First-principles data

compound	symmetry	case	functional	remark	result
dissociative ionization of gaseous GeF3(NH2) to GeF3⁺ + NH2 + 2e⁻ by electron impact	-	-	B2GP-PLYP-D3(BJ)//ωB97X-D3(BJ)	not checked against measurements	Eth (thermochemical, 0 K) 13.95 eV
marcasite-type NiSb2	-	at the r2SCAN equilibrium geometry, lattice constants ordered c < a < b	r²SCAN+SOC	-	ballistic-limit conductance per cross-sectional area, current crossing the (111) plane 0.506 ×10¹⁵ S/m²
ordered Hf0.5Zr0.5O2	Cmmm	interstitial F atom (F_{i}), using elemental reference phases for the atomic chemical potentials	HSE06	a lower state may be missing; not checked against measurements	formation energy (EF = Eg/2) -0.90 eV; favoured charge state with the Fermi energy at the middle of the band gap -1 e; formation energy E_f of the defect with charge -1 for a Fermi level at the top of the valence band 1.76 eV
C dangling bond on a top-layer C_Si antisite back-bonded to three C atoms near the polar-face SiO2/4H-SiC interface (model 4)	-	0.9 Å into the 4H-SiC from interface 1, the Si face, (0001), of 4H-SiC against SiO2, total charge 0, reaction: C• + H2 → C-H + H	HSE06	one path at one site in one model; this method missed its lab check	activation barrier in the forward direction 0.56 eV; barrier height for the reverse reaction 0.18 eV; reaction energy 0.38 eV
TaC	Fm-3m	N diffusing interstitially, exposed to N2 at 1 bar, extrapolated from infinite dilution, ignoring compound formation	r²SCAN + harmonic transition-state theory	not checked against measurements	log10 P (permeability in atoms/m/s, T = 100 °C) -49.4; log10 P (permeability in atoms/m/s, T = 400 °C) -19.3; log10 P (permeability in atoms/m/s, T = 800 °C) -5.3
a free-standing (-111) film of 5 cation layers cut from monoclinic (P21/c) ZrO2	-	at -1.5% biaxial strain, bare	one-shot HSE06 on r²SCAN+rVV10 orbitals and geometries	not checked against measurements; the k-mesh can miss a band edge	ionisation potential averaged over the two faces 7.71 eV; electron affinity averaged over both surfaces 2.58 eV; calculated E_gap (counting any surface states) 5.14 eV
Ge monolayer on Si(001)-(2×1), bare except at the reaction site	-	reaction GaCH3* → Ga* + CH3* (decomposition of an adsorbed fragment; the group's CH3 moves to a surface Ge atom that is two bonds from its site) bridging the two atoms of one dimer (Ge and Ge), in-plane supercell area 2.36 nm²	transition-state theory on rev-vdW-DF2//r²SCAN+rVV10	r2SCAN+rVV10 missed its lab check on barriers; the surface rearranged as it relaxed	log10(k/s⁻¹) from the start of the reaction path at 400 °C 6.8; log10(k/s⁻¹) from the start of the reaction path at 600 °C 8.2; log10(k/s⁻¹) from the start of the reaction path at 800 °C 9.0; log10(k/s⁻¹) from the start of the reaction path at 1000 °C 9.6
a-Al2O3 slab with 7.2 surface OH per nm²	-	reaction Mo(CO)6 → Mo(CO)5* + CO at a full inhibitor layer of trichloro(propyl)silane (bound by Si(nPr)Cl3 + H* → SiC3H7Cl2* + HCl; 2.7 per nm²), in-plane cell area 1.11 nm²	optB88-vdW//r²SCAN+rVV10	not checked against measurements; a higher saddle may lie on the way; one patch of a glass that a learned potential made; the slab has a lower form	transition-state level, with the zero of energy at the separated reactants 2.48 eV; activation energy Ea referenced to the adsorbed state 3.44 eV
diamond cubic Si	Fd-3m	interstitial Cd, in its lowest form at each charge	HSE06	-	hydrostatic strain-induced shift in formation energy for charge state q = +2 at ΔV/V = -1.5%, with EF at the valence band maximum 183 meV; hydrostatic strain-induced shift in formation energy for charge state q = +2 at ΔV/V = +1.5%, with EF at the valence band maximum -176 meV; strain-induced shift in formation energy under -2% in-plane biaxial strain on (001), q = +2, EF = E_VBM 501 meV; strain-induced shift in formation energy under +2% in-plane biaxial strain on (001), q = +2, EF = E_VBM 43 meV; change in defect formation energy at -1% strain under uniaxial stress along [110], charge state +2, Fermi level at the VBM 218 meV; change in defect formation energy at +1% strain under uniaxial stress along [110], charge state +2, Fermi level at the VBM 8 meV
Cl adsorbed on clean Ir(111), coverage 1.3 nm⁻²	-	reaction 1/2 Cl2(g) → Cl(surface), 0.76 nm² slab cell	r²SCAN+rVV10	this method missed its lab check	mean ΔE_rxn from zero up to this coverage -2.07 eV
Be-substituted polar orthorhombic HfO2 with Be on 6.25% of cation sites and 3.12% of the O sites vacant to compensate it	-	stress-free, one Hf30Be2O62 SQS, homogeneous ferroelectric reversal along the tetragonal-mediated path	r²SCAN+rVV10	the tetragonal structure is distorted	average relative displacement of anions and cations on polarization reversal 0.478 angstrom; Z* of an anion averaged over its travel -1.97 e
single NbOBr2 sheet adopting the NbOI2 crystal structure	-	with +2% strain applied biaxially, polarization flipped uniformly at constant lattice parameters	r²SCAN+rVV10	not checked against measurements	switching barrier 73.43 meV per 8-atom cell
one silver atom on an unsupported hexagonal BN monolayer with a 21.8° tilt boundary of five- and seven-membered rings, with N-N bonds	-	binding site reached from above, in-plane periodic sheet, 96 atoms per cell excluding the adatom	HSE06+rVV10 on r²SCAN+rVV10 geometries	the cell has a second, opposite boundary	HOMO energy relative to the vacuum level on the atom's side -4.60 eV; energy of the lowest unoccupied state referenced to the atom-side vacuum level -3.06 eV
gas-phase dissociative electron attachment e⁻ + HfCp(NMe2)3 → HfCp(NMe2)2 + NMe2⁻	-	-	B2GP-PLYP-D3(BJ)//ωB97X-D3(BJ)	not checked against measurements	Eth (thermochemical, 0 K) 3.53 eV
melt-quenched amorphous InGaZnO4 (quench rate 270 K/ps)	-	O atom (bonded to 1 In, 1 Ga and 1 Zn; 3.19 Å from the defect) at interstitial H (charge -1; as a hydroxyl; nearest metals Zn at 2.5 Å, Ga at 2.6 Å, Zn at 2.6 Å, Ga at 2.8 Å and In at 2.8 Å)	r2SCAN	not checked against measurements; a learned potential made the glass; it may ionize in a larger cell; metals trap two of the electrons, and in HSE06 such forms are almost never as stable as charge +1; without the cell's charged background, about 0.2 eV higher per unit of positive charge; with the core hole its sign may differ	initial-state O 1s core-level binding energy shift relative to the O average in the defect-free film -0.35 eV; initial-state contribution to the O 1s binding energy shift, referenced to the same atom with no defect present -0.04 eV
GaAs	-	Ru incorporated on the Ga sublattice (Ru_{Ga}), defects of charge +1 at 1×10²⁰ cm⁻³, 300 K, single-mode relaxation time approximation, no scattering by free electrons or holes	PBEsol (partly with r²SCAN force constants) + T-matrix and Boltzmann transport	the same calculation in r2SCAN missed its lab check on dopants that give free carriers; the defect's scattering is probably a little low; from a small supercell, whose images affect the defect strongly	frequency up to which the spectral thermal conductivity integrates to 50% of κ_lat 1.5 THz; phonon MFP at 50% thermal conductivity accumulation 250 nm